TiO2:Hf (rutile, 1 Hf_Ti in 8 f.u.), (001) film at +2% biaxial strain, space group C2, the ideal rutile cell's axes a ≤ b, single domain at 0 K and fixed strain / DFT (LDA) (remark: the same calculation in r2SCAN+rVV10 missed its lab check; functionals disagree on how polar it is; the cell is polar, so this may be a frozen ferroelectric's response; undoped rutile TiO2 comes out much too soft) / smallest eigenvalue of the static dielectric tensor: 191 / intermediate principal value of the static permittivity tensor: 265 / largest principal component of the total (electronic + ionic) static dielectric tensor: 385
perovskite compound SrTiO3, (001) film at +1% biaxial strain, space group Ima2, pseudocubic axes a ≤ b, single domain at 0 K and fixed strain / r²SCAN+rVV10 with PBEsol's Born charges and ε∞ (remark: this method missed its lab check; the cell is polar, so this may be a frozen ferroelectric's response; omits the quantum motion that keeps real SrTiO3 non-polar) / smallest eigenvalue of the static dielectric tensor: 75.4 / intermediate principal value of the static permittivity tensor: 193 / largest principal component of the total (electronic + ionic) static dielectric tensor: 204
a (111) superlattice of perovskite SrTiO3 and LaScO3, 3 and 1 cation planes in turn, stress-free, space group P1, pseudocubic axes a ≤ b ≤ c, single domain at 0 K and fixed strain / DFT (LDA) (remark: the same calculation in r2SCAN+rVV10 missed its lab check; the cell is polar, so this may be a frozen ferroelectric's response; omits the quantum motion that keeps real SrTiO3 non-polar) / smallest eigenvalue of the static dielectric tensor: 66.3 / intermediate principal value of the static permittivity tensor: 75.3 / largest principal component of the total (electronic + ionic) static dielectric tensor: 83.6
rocksalt MgO/BeO (001) superlattice, 4 and 2 cation planes in turn, stress-free, space group Pmn21, pseudocubic axes a ≤ b, single domain at 0 K and fixed strain / DFT (PBEsol) (remark: not checked against measurements; the rock-salt cell is probably only metastable; r2SCAN+rVV10 misses the rise in permittivity seen in real (Be,Mg)O films) / smallest eigenvalue of the static dielectric tensor: 10.8 / intermediate principal value of the static permittivity tensor: 11.3 / largest principal component of the total (electronic + ionic) static dielectric tensor: 11.9
rutile TiO2 with 1 Ti replaced by Sb and 1 O by N in a supercell of 8 formula units, lowest arrangement found, stress-free, space group Imm2, the ideal rutile cell's axes a ≤ b, single domain at 0 K and fixed strain / DFT (PBEsol) (remark: the same calculation in r2SCAN+rVV10 missed its lab check; functionals disagree on how polar it is; the cell is polar, so this may be a frozen ferroelectric's response; undoped rutile TiO2 comes out much too soft) / smallest eigenvalue of the static dielectric tensor: 112 / intermediate principal value of the static permittivity tensor: 117 / largest principal component of the total (electronic + ionic) static dielectric tensor: 244
rock-salt MgO supercell with 4 of its 16 Mg atoms replaced by Be, one quasi-random cell, (001) film clamped to the lattice of VN, space group P1, pseudocubic axes a ≤ b, single domain at 0 K and fixed strain / DFT (LDA) (remark: the same calculation in r2SCAN+rVV10 missed its lab check; r2SCAN+rVV10 misses the rise in permittivity seen in real (Be,Mg)O films) / smallest eigenvalue of the static dielectric tensor: 8.08 / intermediate principal value of the static permittivity tensor: 9.51 / largest principal component of the total (electronic + ionic) static dielectric tensor: 13.1
rutile TiO2 with 1 Ti replaced by V and 1 O by N in a supercell of 8 formula units, lowest arrangement found, stress-free, space group Cm, the ideal rutile cell's axes a ≤ b, single domain at 0 K and fixed strain / r²SCAN+rVV10 with PBEsol's Born charges and ε∞ (remark: this method missed its lab check; the cell is polar, so this may be a frozen ferroelectric's response; undoped rutile TiO2 comes out much too soft) / smallest eigenvalue of the static dielectric tensor: 106 / intermediate principal value of the static permittivity tensor: 110 / largest principal component of the total (electronic + ionic) static dielectric tensor: 202
anatase TiO2 co-doped with 2 Sc and 1 W on Ti sites per 16 formula units, lowest arrangement found, stress-free, space group P-4m2, the ideal anatase cell's axes a ≤ b, single domain at 0 K and fixed strain / r²SCAN+rVV10 with PBEsol's Born charges and ε∞ (remark: this method missed its lab check; a very soft mode makes the permittivity uncertain along one axis; functionals give different space groups) / smallest eigenvalue of the static dielectric tensor: 23.4 / intermediate principal value of the static permittivity tensor: 173 / largest principal component of the total (electronic + ionic) static dielectric tensor: 173
Sn-substituted anatase TiO2 (1 Sn on Ti sites per 8 formula units), (101) film at -2% biaxial strain, space group Cm, the ideal anatase cell's axes, single domain at 0 K and fixed strain / DFT (LDA) (remark: the same calculation in r2SCAN+rVV10 missed its lab check) / smallest eigenvalue of the static dielectric tensor: 20.7 / intermediate principal value of the static permittivity tensor: 34.7 / largest principal component of the total (electronic + ionic) static dielectric tensor: 54.4
rutile-type TiO2, (111) film strained 50% of the way to the lattice of MoO2, space group C2/c, the ideal rutile cell's axes a ≤ b, single domain at 0 K and fixed strain / DFT (LDA) (remark: the same calculation in r2SCAN+rVV10 missed its lab check; undoped rutile TiO2 comes out much too soft) / smallest eigenvalue of the static dielectric tensor: 103 / intermediate principal value of the static permittivity tensor: 106 / largest principal component of the total (electronic + ionic) static dielectric tensor: 262
rutile TiO2 with 1 Ti replaced by W and 2 O by N in a supercell of 8 formula units, lowest arrangement found, stress-free, space group Cm, the ideal rutile cell's axes a ≤ b, single domain at 0 K and fixed strain / r²SCAN+rVV10 with PBEsol's Born charges and ε∞ (remark: this method missed its lab check; the cell is polar, so this may be a frozen ferroelectric's response; undoped rutile TiO2 comes out much too soft) / smallest eigenvalue of the static dielectric tensor: 145 / intermediate principal value of the static permittivity tensor: 191 / largest principal component of the total (electronic + ionic) static dielectric tensor: 281
anatase-phase TiO2 with 2 Lu substituted for Ti and 1 O atom removed in a cell of 16 formula units, lowest arrangement found, stress-free, space group P1, the ideal anatase cell's axes a ≤ b, single domain at 0 K and fixed strain / r²SCAN+rVV10 with PBEsol's Born charges and ε∞ (remark: this method missed its lab check; a very soft mode makes the permittivity uncertain along one axis; functionals disagree on whether it's polar; the cell is polar, so this may be a frozen ferroelectric's response) / smallest eigenvalue of the static dielectric tensor: 22.9 / intermediate principal value of the static permittivity tensor: 59.5 / largest principal component of the total (electronic + ionic) static dielectric tensor: 118